crystal & case & method & remark & smallest bonded Zr–O distance [Å] & distance from Zr to its farthest bonded O neighbor [Å] \\
\hline
hydroxylated monoclinic ZrO2(-111), with 4.5 bridging OH per nm² & surface Zr atom (bonded to 8 O; 1.9 Å below the adsorbate-free surface's top heavy atom) beside intact adsorbed HCOOH, coverage 0.75 per nm² & r²SCAN+rVV10 & at best metastable, as a reacted form is lower; a bond of the surface opens & 2.08 & 2.36 \\